AuInNi2 [P4/mmm, tetragonal], +1.5% biaxial strain in the (100) plane, other dimensions held
functional: PBEsol
calculated band gap Eg: 0.0 eV

Cd4Co3Fe [P4/mmm, tetragonal]
functional: PBEsol+SOC
calculated band gap Eg: 0.0 eV

AlLaPd [C2/m, monoclinic]
functional: r2SCAN
atomic volume: 23 Å3/atom

AgAlCd2S4 [Aem2, orthorhombic]
functional: HSE06
calculated band gap Eg: 2.0 eV

NSc2TiZn [P4/mmm, tetragonal], -1.5% uniaxial strain along [001]
functional: r2SCAN+rVV10
electronic DOS in a window of about ±0.2 eV centered on the Fermi energy: 0.460 states/eV per atom

Sc2CoSnGe [C2/m]
functional: r2SCAN
atomic volume: 18 Å3/atom

CaGe3Te4 [Pm, monoclinic]
functional: PBEsol
E_form: -0.4 eV per atom

Y3Pd2In3 [P-62m], -2.4% biaxial strain in the (0001) plane
functional: r2SCAN+D3(BJ)
⟨σ∥⟩ (tension positive): -2.533 GPa